First-principles data

crystal	case	functional	remark	relative energy with respect to the bulk rutile phase (P42/mnm) [meV per cation]	ΔE_bulk of the parent crystal vs. rutile (P42/mnm) [meV per cation]
brookite TiO₂(010) (Pbca, free-standing slab, 8 cation layers)	indexed on a 9.2 × 5.4 × 5.1 Å cell, bare	LDA on r2SCAN+rVV10 geometries	not checked against measurements; these methods wrongly put other TiO2 phases below rutile	187.5	-31.7